Simulation summary

When La₃As₂S (Immm, no. 71) is calculated with PBEsol, the electronic density of states near the Fermi level (within about 0.2 eV) is 0.303 states/eV per atom, the G_VRH is 43.83 GPa, the Hill Young's modulus EH is 110.5 GPa, the Hill-averaged Poisson ratio is 0.260, the polycrystalline longitudinal elastic wave velocity vl is 4.712 km s⁻¹ and the polycrystalline transverse sound velocity is 2.682 km s⁻¹.
When CoPd₅ (P-62m, no. 189) is calculated with LDA, the electronic density of states near the Fermi level (within about 0.2 eV) is 1.463 states/eV per atom, the spin polarisation of the electronic states near the Fermi level is -68.01 % and the largest atomic spin magnetic moment is 2.098 μB.